Simulation summary

At the PET-MAD-S 1.6 (machine-learned potential) level, In₄BaSi₃ (space group P4/mmm, No. 123) (remark: doubtful: it relaxed to a cell whose proportions differ from the given one's by over 8%) shows a lowest q = 0 optical phonon frequency ν_opt (minus sign if imaginary) of -46.67 cm⁻¹.
At the GGA-PBEsol level, CaH2 (space group Fm-3m) (at 4.5 GPa) shows a lowest q = 0 optical phonon frequency ν_opt (minus sign if imaginary) of 783.5 cm⁻¹.
At the PET-OMat-S (machine-learned potential) level, NiCo₂RuSi₈ (space group Pmmm, No. 47) shows a lowest q = 0 optical phonon frequency ν_opt (minus sign if imaginary) of 106.0 cm⁻¹.
At the DFT-LDA level, YAl3O6 (space group R3) (-3.6% uniaxial strain along [0001], other dimensions held) shows a lowest q = 0 optical phonon frequency ν_opt (minus sign if imaginary) of 167.0 cm⁻¹.
According to GGA-PBE, Sc2InGa3N6 (space group Cm) has a lowest q = 0 optical phonon frequency ν_opt (minus sign if imaginary) of -153.2 cm⁻¹.
At the PET-OMat-S (machine-learned potential) level, NiAu₂Fe (space group P4/mmm, No. 123) (remark: not the ground state) shows a lowest q = 0 optical phonon frequency ν_opt (minus sign if imaginary) of 76.29 cm⁻¹.
At the GFN1-xTB (tight binding) level, AlGaP₂ (space group P3m1, No. 156) (+0.8% uniaxial strain along [0001]) shows a lowest q = 0 optical phonon frequency ν_opt (minus sign if imaginary) of 82.36 cm⁻¹.
At the GFN1-xTB (tight binding) level, CuPt-ordered Ga₂PAs (+1.5% biaxial strain in the (0001) plane) shows a lowest q = 0 optical phonon frequency ν_opt (minus sign if imaginary) of 59.18 cm⁻¹.